* MoO2, 2D slab: DFT (PBE) computed electronic band gap 0.91 eV